First-principles data

Y3Al4Ge2 (space group P31m) was studied in BEEF-vdW, where its average DOS within approximately ±0.4 eV of the Fermi level equals 0.425 states/eV per atom.